First-principles data

YZn6Ga2 in P4/mmm, Ti substituting for Y, 1 in 4 by PET-OMAD-S (machine-learned potential) => energy of substitution 1.91 eV